DFT results

In2Sr2O5 (space group C2/m), p-type transport
functional: r2SCAN + spin-orbit coupling
Seebeck coefficient at 600 K (doping 1e+18 per cm³): 763 μV/K
Seebeck coefficient at 600 K (doping 1e+19 per cm³): 564 μV/K
Seebeck coefficient at 600 K (doping 1e+20 per cm³): 367 μV/K
Seebeck coefficient at 600 K (doping 1e+21 per cm³): 176 μV/K

LaNiAg (space group Cmcm)
functional: DFT-r2SCAN
superconducting temperature at other mu star (0.10): 1.5 K
superconducting temperature at other mu star (0.16): 0.48 K

layered NbLiO2, for T = 600 K
functional: DFT-r2SCAN
frequency below which heat is carried (50%): 185 cm-1
frequency below which heat is carried (90%): 332 cm-1

IrPtZnO6 (space group P-31c)
functional: DFT-r2SCAN
rms displacement along one axis at 298 K (Zn): 0.089 Å
rms displacement along one axis at 298 K (Pt): 0.061 Å
rms displacement along one axis at 298 K (Ir): 0.061 Å
rms displacement along one axis at 298 K (O): 0.079 Å